DFT results

Zr₃Pd₄Bi₄ in I4̄2m was studied in hybrid DFT (HSE06), where its harmonic average of the effective mass of holes over crystal directions equals 0.525 mₑ.

SrZrAs₂O₈ in C2/m was studied in rMGGAC (remark: doubtful), where its harmonic average of the effective mass of holes over crystal directions equals 4.653 mₑ.

Within DFT (LDA), AgH₄MoNSe₄ in I4̄ is found to have a harmonic average of the effective mass of holes over crystal directions of 1.052 mₑ.

Within mBJ, SrPtWO₆ in P312 is found to have a harmonic average of the effective mass of holes over crystal directions of 2.046 mₑ.

Within GAM, Al₅N₂P₃ in R3m is found to have a harmonic average of the effective mass of holes over crystal directions of 0.447 mₑ.

Sr2PdSe in R-3m was studied in LMBJ (remark: doubtful), where its harmonic average of the effective mass of holes over crystal directions equals 1.680 mₑ.

Within r2SCAN+D3(BJ), Cs₂Li₄BiSb in Pmm2 (remark: doubtful) is found to have a harmonic average of the effective mass of holes over crystal directions of 0.347 mₑ.

Within DFT-PBEsol, Na2SrPbI6 in R3 is found to have a harmonic average of the effective mass of holes over crystal directions of 1.619 mₑ, a Voigt–Reuss–Hill shear modulus of 5.02 GPa, an aggregate Young's modulus Y (VRH) of 13.61 GPa, an elastic stiffness c11 of 21.12 GPa and an elastic stiffness c12 of 12.31 GPa.